DFT results

compound; symmetry; method; net magnetic moment [μB/atom]
triclinic C2NS2Cl3; P-1; r2SCAN+D4; 0.00